Crystal & Space group & System & Method & Remark & Result \\
\hline
Ni2Al3 & P-3m1, trigonal & silicon on the aluminum site, Wyckoff position 1a of Al & r2SCAN & not checked against measurements & formation energy relative to the most stable Si site in the extreme Ni-rich limit, where a native defect has zero formation energy 0.00 eV; formation energy relative to the most stable Si site in the extreme Al-rich limit, where a native defect has zero formation energy 0.03 eV; formation energy relative to the most stable Si site, at the midpoint of the chemical potential range 0.00 eV \\
ruthenium aluminide & Pm-3m, cubic & silicon on the aluminum site & PBEsol & not checked against measurements & formation energy relative to the most stable Si site in the extreme Ru-rich limit, where a native defect has zero formation energy 0.00 eV; formation energy relative to the most stable Si site in the extreme Al-rich limit, where a native defect has zero formation energy 0.00 eV; formation energy relative to the most stable Si site, at the midpoint of the chemical potential range 0.00 eV \\
zirconium trialuminide & I4/mmm, tetragonal & silicon on the aluminum site, Al on 4d in the ideal crystal, tetragonal D0_23 polymorph & r2SCAN & not checked against measurements & formation energy relative to the most stable Si site in the extreme Al-rich limit, where a native defect has zero formation energy 0.22 eV; formation energy relative to the most stable Si site in the extreme Zr-rich limit, where a native defect has zero formation energy 0.22 eV; formation energy relative to the most stable Si site, at the midpoint of the chemical potential range 0.22 eV \\
copper dialuminide & I4/mcm, tetragonal & silicon on the copper site & PBEsol & not checked against measurements & formation energy relative to the most stable Si site in the extreme Cu-rich limit, where a native defect has zero formation energy 0.96 eV; formation energy relative to the most stable Si site in the extreme Al-rich limit, where a native defect has zero formation energy 0.00 eV; formation energy relative to the most stable Si site, at the midpoint of the chemical potential range 0.29 eV \\